compound  symmetry  case  functional  RPBE ΔE_ads(*N) [eV]
Ba5Hg3O  P4/nmm  (001) surface  RPBE  0.37